First-principles data

Task: estimate the r2SCAN result for Ti7In5 (C2/m).
Answer: V/N 19.2 A^3/atom

Task: estimate the r²SCAN+U result for LiAcPuO5 (C2/c).
Answer: V/N 15.5 A^3/atom